Calculated properties

* Ni4MnAl3 [Im-3m]: WC (remark: not the ground state; doubtful: it includes the strain energy of another functional's geometry) NiAl–NiMn mixing energy (Pm-3m endmembers as reference) -16.77 meV/atom